First-principles data

| crystal | symmetry | system | method | Bader charge of the B atom in charge state -1 [e] | Bader charge of the B atom in charge state -3 [e] |
|---|---|---|---|---|---|
| BiSbTe3 | P2/m | B on the Te site, ordered alloy, Wyckoff 2n, coordinated by 1 Sb and 2 Bi at an average distance of 3.04 Å | r²SCAN+rVV10 | -0.47 | -0.51 |